Crystal	Space group	Functional	Remark	Mixing enthalpy with respect to Fm3̄m Ba₂LaFeO₆ and Fm3̄m Sr₂LaFeO₆ [meV atom⁻¹]
BaSrLaFeO₆	#216	WC	not the ground state; doubtful: the cell and its end members may not have kept one structure	2.048